First-principles data

When the point defect Pd_Au in NbAu2 (P6/mmm, #191) (substituted fraction x = 1/18) is calculated with r²SCAN, the energy of substitution is -0.61 eV.
When Pd substituting for Nb in NbS (P3m1) (1 in 18) is calculated with r2SCAN+SOC (remark: doubtful: it includes the strain energy of another functional's geometry), the energy of substitution is 0.94 eV.
We ran LDA on Ge substituting for Sn in TlSn2Br5 (Fmmm) (1 in 8) (remark: doubtful: it includes the strain energy of another functional's geometry) and found that its energy of substitution is 0.90 eV.
When the point defect Mo_Zn in cubic zinc sulphide (substituted fraction x = 1/16) is calculated with PBEsol, the energy of substitution is 3.61 eV.
When the point defect Fe_Ir (site 2 of 2) in VCrIr6 (P-6m2, #187) (substituted fraction x = 1/18) is calculated with r²SCAN, the energy of substitution is 0.94 eV.
We ran HSE06 on Mg substituting for Al in A15 Mo3Al (Pm-3n) (1 in 8) and found that its energy of substitution is 2.05 eV.
We ran LDA on the point defect N_Se (site 1 of 6) in MgCd2Se3 (P1, #1) (substituted fraction x = 1/12) (remark: doubtful: it includes the strain energy of another functional's geometry) and found that its energy of substitution is 2.20 eV.
When the point defect Cr_V in Hf2VTe6 (P-1, #2) (substituted fraction x = 1/4) is calculated with r2SCAN+rVV10 (remark: doubtful: it includes the strain energy of another functional's geometry), the energy of substitution is -2.21 eV.
We ran r²SCAN on Cu substituting for Au in HfAuIn (P-6m2) (1 in 12) and found that its energy of substitution is 0.50 eV.
We ran MACE-MPA-0 (machine-learned potential) on Pd substituting for Pt in PtIn6 (P4/mmm) (1 in 4) and found that its energy of substitution is 0.14 eV.
We ran LDA on the point defect Ni_Ir in CsCl-type IrAl (substituted fraction x = 1/16) (remark: doubtful: it includes the strain energy of another functional's geometry) and found that its energy of substitution is 0.68 eV.
When the point defect Cu_Zn (8-fold site) in Ca5Zn3 (Fmmm, #69) (substituted fraction x = 1/12) is calculated with r2SCAN+rVV10, the energy of substitution is 0.56 eV.